Calculated properties

1. Cs2Li5Pt10 (Amm2, orthorhombic): r²SCAN magnetic moment per atom 0.0 Bohr magnetons per atom
2. ThIrP (P63/mmc, hexagonal): r²SCAN magnetic moment per atom 0.0 Bohr magnetons per atom
3. MgRhSn (Pnma, orthorhombic): GGA-PBEsol magnetic moment per atom 0.0 Bohr magnetons per atom
4. LiBaH3 (Pm-3m): r²SCAN magnetic moment per atom 0.0 Bohr magnetons per atom
5. potassium silanide (R3m, rhombohedral): r²SCAN magnetic moment per atom 0.0 Bohr magnetons per atom
6. Cs2LiTbCl6 (Fm-3m, cubic): r²SCAN+rVV10 (remark: 4f moments left out) magnetic moment per atom 0.0 Bohr magnetons per atom
7. Ba5Si3 (I4/mcm): GGA-PBE magnetic moment per atom 0.0 Bohr magnetons per atom
8. Sr2Pt2Cd (Immm, orthorhombic): r²SCAN magnetic moment per atom 0.0 Bohr magnetons per atom
9. PrPdCu4 (F-43m, cubic): BEEF-vdW (remark: 4f moments left out) magnetic moment per atom 0.0 Bohr magnetons per atom
10. alpha-uranium trioxide (P-3m1, trigonal): r²SCAN magnetic moment per atom 0.0 Bohr magnetons per atom
11. Sc3Ni4Sn3 (P3m1, trigonal): r²SCAN magnetic moment per atom 0.0 Bohr magnetons per atom
12. NiPt2Zn3Sb3 (P3m1): GGA-PBE magnetic moment per atom 0.0 Bohr magnetons per atom
13. NaBaSrPt (P3m1, trigonal): r²SCAN+rVV10 magnetic moment per atom 0.0 Bohr magnetons per atom
14. LaNiGe (P4/nmm): r²SCAN+rVV10 magnetic moment per atom 0.0 Bohr magnetons per atom
15. ScTe3 (P21/m): rev-vdW-DF2 magnetic moment per atom 0.0 Bohr magnetons per atom
16. BaPdAs (P63/mmc, hexagonal): r²SCAN+rVV10 magnetic moment per atom 0.0 Bohr magnetons per atom
17. ErAlB4 (Pbam, orthorhombic): BEEF-vdW (remark: 4f moments left out) magnetic moment per atom 0.0 Bohr magnetons per atom
18. ZnSnF4 (P-1): r²SCAN magnetic moment per atom 0.0 Bohr magnetons per atom
19. HgGaIO6 (P312, trigonal): r²SCAN+rVV10 magnetic moment per atom 0.0 Bohr magnetons per atom
20. Pb4Ta2O9 (P3, trigonal): r²SCAN magnetic moment per atom 0.0 Bohr magnetons per atom
21. LiPtInGa (F-43m, cubic): r²SCAN magnetic moment per atom 0.0 Bohr magnetons per atom
22. YIrGe2 (Immm, orthorhombic): r²SCAN magnetic moment per atom 0.0 Bohr magnetons per atom
23. Ruddlesden–Popper K2SrTa2O7: r²SCAN magnetic moment per atom 0.0 Bohr magnetons per atom
24. SrThSc2Si2 (P4/nmm, tetragonal): r²SCAN (remark: the magnetic order is undecided) magnetic moment per atom 0.0 Bohr magnetons per atom